According to r2SCAN+rVV10, HfO₂ in the monoclinic P21/c phase, La substituting on 3.12% of cation sites and H on 1.56% of anion sites (no applied stress, one SQS realization with cell contents Hf₃₁LaO₆₃H) has a tr(ε^S)/3 (static, relative) of 17.6, a lowest principal low-frequency permittivity at constant strain, electronic plus ionic of 14.6, an intermediate principal static κ at fixed strain of 18.4 and a highest principal static relative permittivity at constant strain of 19.9.
At the GGA-PBEsol level, monoclinic (P21/c) Hf0.25Zr0.75O2 with Y on 6.25% of the cation sites and compensating vacancies on 1.56% of the O sites (stress-free, one quasi-random Zr23Hf7Y2O63 cell) shows a tr(ε^S)/3 (static, relative) of 19.6, a lowest principal low-frequency permittivity at constant strain, electronic plus ionic of 16.6, an intermediate principal static κ at fixed strain of 20.2 and a highest principal static relative permittivity at constant strain of 22.0.
At the DFT-LDA level, polar orthorhombic (Pca21) ZrO2 with Tb on 12.5% of the cation sites and compensating vacancies on 3.12% of the O sites (stress-free, one quasi-random Zr28Tb4O62 cell) (remark: a more distorted form of the stress-free polar phase is lower) shows a tr(ε^S)/3 (static, relative) of 29.4, a static k value along the long a-axis at fixed strain of 20.7, a static dielectric constant along b at fixed strain of 26.3 and a κ along the polar axis c (static, fixed strain) of 41.1.
At the r2SCAN+rVV10 level, polar orthorhombic (Pca21) Hf0.75Zr0.25O2 with Ca on 6.25% of the cation sites and compensating vacancies on 3.12% of the O sites (stress-free, one quasi-random Hf23Zr7Ca2O62 cell) shows a tr(ε^S)/3 (static, relative) of 21.6, a static k value along the long a-axis at fixed strain of 19.2, a static dielectric constant along b at fixed strain of 22.2 and a κ along the polar axis c (static, fixed strain) of 23.2.